First-principles data

Within MACE-MPA-0 (machine-learned potential), rhombohedral NbTaLiNaO6 [R3, No. 146] is found to have a formation energy of -2.71 eV per atom. Within PET-MAD-S 1.6 (machine-learned potential), SnSi2Ge3 [I-4m2] is found to have a formation energy of 0.06 eV per atom. tetragonal NiRuHf2 [P4/mmm, No. 123] was studied in PBE, where its formation energy equals -0.58 eV per atom. Within PET-OMat-S (machine-learned potential), tetragonal SnPbCs2Cl6 [P4/m, No. 83] is found to have a formation energy of -1.67 eV per atom. orthorhombic Sc2In2Se3Te3 [Imm2, No. 44] was studied in PBE (remark: doubtful: it includes the strain energy of another functional's geometry), where its formation energy equals -0.76 eV per atom. Within r2SCAN, Co4HfZrSi4 [Cmmm] (remark: doubtful: it includes the strain energy of another functional's geometry) is found to have a formation energy of -0.74 eV per atom. Within PET-OMat-S+D3(BJ) (machine-learned potential), monoclinic HgCd3STeSe2 [Cm, No. 8] is found to have a formation energy of -0.42 eV per atom. TaN [P-6m2] was studied in PET-OMAD-S (machine-learned potential), where its formation energy equals -1.36 eV per atom. As measured, TaN (phase not stated) has a formation enthalpy of -58.2 kcal/mol (298 K). Within LDA, Cd2HgSTe2 [Imm2] (remark: doubtful: it includes the strain energy of another functional's geometry) is found to have a formation energy of -0.33 eV per atom. Within PET-OMAD-S (machine-learned potential), InGaS3 [R3c] is found to have a formation energy of -0.55 eV per atom. monoclinic WTaSe4 [Cm, No. 8] was studied in r²SCAN+rVV10 (remark: doubtful: it includes the strain energy of another functional's geometry), where its formation energy equals -0.74 eV per atom. monoclinic ordered Sn0.25Si0.25Ge0.5 [Pm, No. 6] was studied in r2SCAN, where its formation energy equals 0.07 eV per atom.